First-principles data

When NaAgCo2O4 [P-1] is calculated with PBEsol (remark: doubtful: it relaxed to a cell whose proportions differ from the given one's by over 8%), the volume is 9.8 Å³ per atom.